First-principles data

An In atom (with a share of the trapped electrons; neighbours O at 2.13, 2.13, 2.15 and 2.34 Å; nearest metal In at 2.92 Å; 5.3 Å from the defect) at interstitial H (charge -1; as a hydroxyl; nearest metals Zn at 2.4 Å, Ga at 2.6 Å, In at 2.6 Å, In at 2.9 Å and Zn at 3.2 Å) in amorphous InGaZnO4 was studied in HSE06 on r²SCAN geometries (remark: such values missed their lab check, which had only other elements; a learned potential made the glass; it may ionize in a larger cell; metals trap two of the electrons, and in HSE06 such forms are almost never as stable as charge +1; includes a lasting rearrangement of the glass), where its ¹¹⁵In quadrupolar coupling constant C_Q equals -149 MHz and its η_Q equals 0.42.
Within HSE06 on r²SCAN geometries, an In atom (bonded to 4 O at 2.05 to 2.11 Å) in amorphous phase of In-Ga-Zn-O with 1:1:2 cation stoichiometry (no defects, quench #3) (remark: such values missed their lab check, which had only other elements; a learned potential made the glass) is found to have a ¹¹⁵In quadrupolar coupling constant C_Q of -161 MHz.
An In atom (bonded to 6 O; 2.49 Å from the defect) at interstitial H (charge -1; as a hydroxyl; nearest metals In at 2.5 Å, In at 2.5 Å, In at 2.8 Å, In at 3.0 Å and In at 3.1 Å) in amorphous In-Ga oxide (In:Ga = 3:1) was studied in LAK on r²SCAN geometries (remark: such values missed their lab check, which had only other elements; a learned potential made the glass; it may ionize in a larger cell; metals trap two of the electrons, and in HSE06 such forms are almost never as stable as charge +1; includes a lasting rearrangement of the glass), where its ¹¹⁵In quadrupolar coupling constant C_Q equals -199 MHz.
An In atom (bonded to 4 O; to 5 O without the defect; 2.57 Å from the defect) at an O vacancy (charge +2; the missing O was bonded to 4 In; nearest metals In at 2.3 Å, In at 2.3 Å, In at 2.6 Å, In at 2.6 Å and In at 3.3 Å) in amorphous phase of In-Ga-Zn-O with 4:2:3 cation stoichiometry was studied in HSE06 on r²SCAN geometries (remark: such values missed their lab check, which had only other elements; a learned potential made the glass; the sign means little, as η is near 1), where its ¹¹⁵In quadrupolar coupling constant C_Q equals 199 MHz.
An In atom (bonded to 6 O; 3.46 Å from the defect) at an O vacancy (charge 0; the missing O was bonded to 1 In and 2 Ga; nearest metals Ga at 1.6 Å, In at 1.7 Å, Ga at 2.4 Å, Zn at 2.6 Å and In at 3.4 Å) in amorphous In-Ga-Zn oxide (In:Ga:Zn = 3:1:1) was studied in HSE06 on r²SCAN geometries (remark: such values missed their lab check, which had only other elements; a learned potential made the glass), where its ¹¹⁵In quadrupolar coupling constant C_Q equals -224 MHz.
An In atom (bonded to 7 O at 2.06 to 2.44 Å) in amorphous In-Ga-O with In:Ga = 2:1 (no defects, quench #2) was studied in LAK on r²SCAN geometries (remark: such values missed their lab check, which had only other elements; a learned potential made the glass), where its ¹¹⁵In quadrupolar coupling constant C_Q equals -275 MHz.
An In atom (bonded to 6 O; 2.47 Å from the defect) at interstitial H (charge -1; as a hydroxyl; nearest metals Zn at 2.3 Å, In at 2.5 Å, In at 2.6 Å, In at 2.8 Å and In at 2.8 Å) in amorphous In-Zn oxide (In:Zn = 1:1) was studied in HSE06 on r²SCAN geometries (remark: such values missed their lab check, which had only other elements; a learned potential made the glass; metals trap two of the electrons, and in HSE06 such forms are almost never as stable as charge +1; includes a lasting rearrangement of the glass; the sign means little, as η is near 1), where its ¹¹⁵In quadrupolar coupling constant C_Q equals 166 MHz.
An In atom (bonded to 6 O; 3.90 Å from the defect) at an O vacancy holding one H (charge +1; as H on metal; the missing O was bonded to 1 In, 1 Ga and 1 Zn; nearest metals Ga at 1.8 Å, In at 2.3 Å, Zn at 2.6 Å, Ga at 3.3 Å and Zn at 3.5 Å) in amorphous In-Ga-Zn oxide (In:Ga:Zn = 2:1:1) was studied in HSE06 on r²SCAN geometries (remark: such values missed their lab check, which had only other elements; a learned potential made the glass), where its ¹¹⁵In quadrupolar coupling constant C_Q equals 252 MHz.
Within r²SCAN with semicore states, an In atom (bonded to 6 O at 2.13 to 2.38 Å) in amorphous In-Zn oxide (In:Zn = 1:3) (defect-free, quenched sample 2) (remark: such values missed their lab check, which had only other elements; a learned potential made the glass) is found to have a ¹¹⁵In quadrupolar coupling constant C_Q of 136 MHz.
An In atom (bonded to 6 O; 3.09 Å from the defect) at interstitial H (charge +1; as a hydroxyl; nearest metals Zn at 2.2 Å, Zn at 2.5 Å, In at 2.6 Å, In at 2.7 Å and Ga at 2.9 Å) in amorphous phase of In-Ga-Zn-O with 5:1:6 cation stoichiometry was studied in LAK on r²SCAN geometries (remark: such values missed their lab check, which had only other elements; a learned potential made the glass), where its ¹¹⁵In quadrupolar coupling constant C_Q equals -188 MHz.
Within DFT-r2SCAN, an In atom (with a share of the trapped electrons; neighbours O at 2.16, 2.17 and 2.20 Å; nearest metal In at 3.33 Å; 1.71 Å from the defect) at an O vacancy (charge 0; the missing O was bonded to 3 In; nearest metals In at 1.7 Å, In at 1.8 Å, In at 2.8 Å, In at 3.3 Å and In at 3.7 Å) in amorphous In-Zn-O with In:Zn = 2:1 (remark: such values missed their lab check, which had only other elements; a learned potential made the glass) is found to have a ¹¹⁵In quadrupolar coupling constant C_Q of -150 MHz and a η_Q of 0.62.
Within HSE06 on r²SCAN geometries, an In atom (bonded to 6 O at 2.13 to 2.28 Å) in amorphous In-Ga-O with In:Ga = 1:2 (no defects, quench #1) (remark: such values missed their lab check, which had only other elements; a learned potential made the glass) is found to have a ¹¹⁵In quadrupolar coupling constant C_Q of 104 MHz.
An In atom (bonded to 6 O; 3.99 Å from the defect) at an O vacancy holding two H (charge 0; as two H on metals; the missing O was bonded to 3 In and 1 Zn; nearest metals In at 2.1 Å, In at 2.1 Å, In at 2.1 Å, In at 3.3 Å and In at 3.8 Å) in amorphous phase of In-Ga-Zn-O with 4:1:1 cation stoichiometry was studied in HSE06 on r²SCAN geometries (remark: such values missed their lab check, which had only other elements; a learned potential made the glass; includes a lasting rearrangement of the glass), where its ¹¹⁵In quadrupolar coupling constant C_Q equals -195 MHz.
Within HSE06 on r²SCAN geometries, an In atom (bonded to 5 O; 3.96 Å from the defect) at an O vacancy (charge +2; the missing O was bonded to 1 In, 1 Ga and 2 Zn; nearest metals Zn at 2.0 Å, Zn at 2.3 Å, In at 2.6 Å, Ga at 2.6 Å and In at 3.3 Å) in amorphous In-Ga-Zn oxide (In:Ga:Zn = 3:1:2) (remark: such values missed their lab check, which had only other elements; a learned potential made the glass) is found to have a ¹¹⁵In quadrupolar coupling constant C_Q of -160 MHz.
Within DFT-r2SCAN, an In atom (bonded to 5 O; to 6 O without the defect; 3.76 Å from the defect) at an O vacancy (charge 0; the missing O was bonded to 1 In, 1 Ga and 2 Zn; nearest metals Zn at 1.7 Å, In at 1.7 Å, Ga at 2.0 Å, Zn at 2.4 Å and Zn at 3.5 Å) in amorphous phase of In-Ga-Zn-O with 2:1:3 cation stoichiometry (remark: such values missed their lab check, which had only other elements; a learned potential made the glass; it may ionize in a larger cell; includes a lasting rearrangement of the glass) is found to have a ¹¹⁵In quadrupolar coupling constant C_Q of 145 MHz and a η_Q of 0.66.
An In atom (bonded to 5 O; 3.73 Å from the defect) at an O vacancy holding two H (charge 0; as two H on metals; the missing O was bonded to 4 In; nearest metals In at 1.8 Å, In at 2.4 Å, In at 2.5 Å, In at 3.1 Å and In at 3.7 Å) in am-In2O3 was studied in HSE06 on r²SCAN geometries (remark: such values missed their lab check, which had only other elements; a learned potential made the glass; the sign means little, as η is near 1), where its ¹¹⁵In quadrupolar coupling constant C_Q equals 166 MHz.